Calculated properties

Within HISS, oxygen vacancy with incorporated hydrogen near the interface between amorphous Al2O3 and the amorphous InGaZnO4 beneath it (2.5 Å from interface 2 on the amorphous InGaZnO4 side) (remark: one site in one model; the glass itself may hold the carrier; the passivant doesn't stay bonded at the defect; includes a wider rearrangement of the stack; its depth differs with its charge; the same calculation in HSE06 missed its lab check) is found to have a +3/+1 CTL referenced to the VBM of amorphous InGaZnO4 of 3.29 eV.
vacant O site near the boundary between non-crystalline SiO2 and non-crystalline InGaZnO4 (distance to interface 2 = 2.2 Å, in a-InGaZnO4, nearest neighbors 1 × Ga, 2 × Zn) was studied in r2SCAN (remark: one site in one model; a metastable level in HSE06; the glass itself may hold the carrier; the same calculation in HSE06 missed its lab check), where its +1/0 CTL referenced to the VBM of amorphous InGaZnO4 equals 1.17 eV.
Within r2SCAN, interstitial H near the interface of amorphous HfO2 on amorphous InGaZnO4 (1.0 Å into the amorphous InGaZnO4 from interface 2, bonded to 1 O at charge +1, bonded to 1 Hf + 2 Zn at charge -1) (remark: one site in one model; one charge is only metastable; the same calculation in HSE06 missed its lab check) is found to have a +1/-1 CTL referenced to the VBM of amorphous InGaZnO4 of 3.15 eV.